Formula & System & Functional & Remark & Net Mo growth per cycle (200 °C) [atoms/nm²] \\
\hline
thermal (plasma-free) ALD of Mo on Mo(111), MoO$_{2}$Cl$_{2}$ + CH$_{3}$OH chemistry & doses: 10 Pa for 2 s then 100 Pa for 10 s, with 5 s purges & a mean-field microkinetic model on r2SCAN+rVV10//rev-vdW-DF2 (worse than guessing on published processes) & this model missed its lab check; no growth of Mo; that may be false, as this functional puts deposition too far uphill & 0.00 \\